First-principles data

gaseous AlH(iBu), name: hydrido(isobutyl)aluminium by binary-encounter-Bethe (BEB) theory on G0W0 levels//ωB97X-D3(BJ) (remark: not checked against measurements) → E(σ_max) for electron-impact ionization 65 eV
gaseous GeCl2, name: germanium dichloride by binary-encounter-Bethe (BEB) theory on G0W0 levels//ωB97X-D3(BJ) (remark: not checked against measurements) → E(σ_max) for electron-impact ionization 63 eV